DFT results

With rev-vdW-DF2, we obtain for BaS₂(010) surface [C2/c] (film thickness 9.4 Å) an ionization potential of 4.58 eV.

In experiments on FeAl3 (C2/m), the formation enthalpy is -25 kcal/mol, or -0.271 eV/atom (298 K). Calculations on FeAl₃ [P4₂/mnm] with HSE06 yield a formation energy of -0.08 eV/atom.

Calculations on Rb₂CdSnTe₄(100) surface [I4̄2m] (film thickness 8.8 Å) with HSE06 yield an electron affinity of 3.68 eV.

Calculations on the (10-10) surface of Zr2CoGa3 [P63/mmc] (4.5 Å film) with PBEsol (remark: doubtful) yield a spin polarisation near the Fermi level of -2.88 %.

With r²SCAN, we obtain for Ga substituting for Zn in BeZnTe2 [I-42d] (1 in 8) a lattice constant a of 5.932 Å, a lattice constant c of 11.69 Å, a mean distance from the doped site to its 4 nearest neighbours of 2.765 Å and a change in volume per atom of 1.066 %.

With PBEsol, we obtain for neutral Au on the Pd site in Pd₂Au₃In₃ [P31m] (24-atom cell, chemical potentials of the pure elements) a formation energy of 0.97 eV.

Calculations on a H-on-N substitution (site 2 of 3) in Nb₄VN₅ [P6̄m2] (substitution level 1/20) with PBEsol+DMFT yield a largest lasting moment of a d shell in the paramagnet of 0.116 μB and a largest instantaneous moment of a d shell of 1.686 μB.

Calculations on Nb₅V₂CN₆ [P3m1] with AM05 yield a density of states within about 0.4 eV of the Fermi level of 0.321 states/eV per atom.

Calculations on Ag(311) surface [Fm3̄m] (film thickness 7.3 Å) with PBEsol+D3(BJ) yield a density of states within about 0.2 eV of the Fermi level of 0.269 states/eV per atom.

Calculations on MgPb₂Sn₂Se₅(010) surface [Imm2] (film thickness 12.0 Å) with BLYP yield an electron affinity of 3.20 eV.

With WC, we obtain for FePd7 [Fmmm] a density of states within about 0.4 eV of the Fermi level of 1.117 states/eV per atom, a spin polarisation near the Fermi level of -20.44 % and a largest spin moment on one atom of 3.319 μB.

With N12, we obtain for Ca₂Ir₂Al₃(001) surface [C2/m] (film thickness 12.8 Å) a work function of 3.42 eV.

Calculations on the (10-10) surface of HfZr2Ru3 [P-3m1] (11.8 Å film) with r²SCAN yield a density of states within about 0.2 eV of the Fermi level of 0.423 states/eV per atom.

Calculations on NiAuZn3 [P21/m] with r²SCAN yield a formation energy of -0.16 eV/atom.

Calculations on V substituting for Zr in ZrSi2 [C2/c] (1 in 10) with r²SCAN yield a density of states within about 0.4 eV of the Fermi level of 0.308 states/eV per atom.

With r²SCAN+D3(BJ)-ATM, we obtain for a neutral vacant Ti site (next to 6 Al, 6 Pd and 2 Ti) in Ti₃Pd₂Al₂ [R3̄m] (28-atom supercell) a density of states within about 0.4 eV of the Fermi level of 0.517 states/eV per atom, a spin polarisation near the Fermi level of 20.74 %, a net spin moment of the cell of 13.57 μB and a largest spin moment on one atom of 1.264 μB.

Calculations on a Cd-on-In substitution in InGa₂N₃ [Pmn2₁] (substitution level 1/4) with LDA yield a calculated gap between filled and empty levels of 0.000 eV.

With HSE06, we obtain for the (010) surface of FeGaGe [Fddd] (6.4 Å film) a work function of 3.95 eV.

With PBEsol, we obtain for Rb₂AgCoCl₆(101̄0) surface [P3̄m1] (film thickness 17.8 Å) an electron affinity of 4.00 eV.

With PBEsol, we obtain for neutral Pd on the Si site in Pd₈Si₂P [P1̄] (33-atom cell, chemical potentials of the pure elements) a formation energy of 3.24 eV.

With PET-OMat-S (machine-learned potential), we obtain for Zr₂Ni₂Ag [P4/mbm] an elastic constant C44 of 53.59 GPa, a Poisson's ratio (Hill average) of 0.345, a longitudinal speed of sound in a polycrystal of 4.790 km/s, a transverse speed of sound in a polycrystal of 2.329 km/s and an elastic Debye temperature of 304.6 K.

With vdW-DF2, we obtain for LaInZnTe₃ [P2₁/m] (remark: doubtful: it includes the strain energy of another functional's geometry) a formation energy of -0.80 eV/atom.

Calculations on a sheet of Si₂Te₃ with HSE06 yield a work function of 4.92 eV.

With HSE06, we obtain for HgIn₂PbI₃Cl [Cm] a calculated band gap of 1.47 eV.

With r²SCAN+rVV10, we obtain for an As-on-O substitution (site 3 of 3) in Ba₂LaRuO₆ [P1̄] (substitution level 1/18) (remark: not the ground state) a net spin moment of the cell of 8 μB and a largest spin moment on one atom of 1.648 μB.

Calculations on Ti₆RuCu₅(010) surface [Cmm2] (film thickness 13.1 Å) with r²SCAN+rVV10 yield a surface energy of 2.10 J/m2.

Calculations on a neutral vacant Pb site (site 1 of 2) in SrPb₃S₄ [Cmmm] (32-atom cell, chemical potentials of the pure elements) with MACE-MPA-0 (machine-learned potential) yield a formation energy of 1.83 eV.

With LDA, we obtain for Y₂CuSe(100) surface [Cmcm] (film thickness 7.7 Å) (remark: doubtful: it includes the strain energy of another functional's geometry) a surface energy of 1.42 J/m2.

With LDA, we obtain for a neutral O interstitial in Fe8Al [I4/mmm] (27-atom cell, Al-rich) (remark: doubtful: it includes the strain energy of another functional's geometry) a formation energy of -2.48 eV.

With PBEsol, we obtain for GdCuGe [P6₃/mmc] a lattice constant a of 4.189 Å, a lattice constant c of 7.470 Å, a density of 8.584 g/cm³, a mean distance to the nearest neighbour of 2.631 Å and a shortest distance between two atoms of 2.419 Å.

Calculations on YBi3Mo4N12 [C2] with PBEsol yield a hole mass (harmonic mean over directions) of 0.933 m_e, a median energy of the optical transitions of 3.855 eV and an energy of mixing from YMoN3 and BiMoN3 in the C2/c structure of -0.417 meV/atom.

Calculations on SrCaW₂O₈ [P2] with PBEsol yield a shear modulus (Hill average) of 37.30 GPa, a Young's modulus (Hill average) of 97.23 GPa, a highest zone-centre vibration of the computed cell of 892.7 cm⁻¹, an energy of mixing from SrWO4 and CaWO4 in the P2/c structure of 8.156 meV/atom, a Poisson's ratio (Hill average) of 0.303 and a longitudinal speed of sound in a polycrystal of 4.495 km/s.